Computed values

Crystal  Space group  Method  Volume [Å³/atom]
ScTiO₃  #9  HSE  11.1
CaO₂ (calcium peroxide)  #15  r2SCAN+rVV10  12.5
Ta2Mn3Ge  P63/mmc  r²SCAN  13.9
Ti₂NbO₆  #141  r²SCAN  12.0